Simulation summary

Crystal & Space group & Functional & Formation enthalpy [eV/atom] \\
\hline
PH3S & R3m & r2SCAN+D4 & -0.1 \\
triclinic PbBeSiO4 & P1 & DFT (PBE) & -2.3 \\
CaTiN2 & Pmmn & r2SCAN+rVV10 & -1.7 \\
Lu2AlO4Br & Cmcm & DFT (PBE) & -3.0 \\
orthorhombic CaNiIn4 & Cmcm & DFT (PBE) & -0.3 \\
orthorhombic K2OsAs2 & Ibam & DFT (r2SCAN) & -0.3 \\
monoclinic SrEu(SO3)2 & Pm & r2SCAN+rVV10 & -2.4 \\
triclinic SrRhF8 & P-1 & DFT (r2SCAN) & -2.2 \\
TlCoMn3O8 & R-3m & r2SCAN+rVV10 & -1.8 \\
Na4AuSb2 & R-3m & DFT (r2SCAN) & -0.5 \\
hexagonal V2IrB6 & P-6m2 & DFT (PBE) & -0.5 \\
tetragonal MnCoAs & P4/nmm & DFT (r2SCAN) & -0.3 \\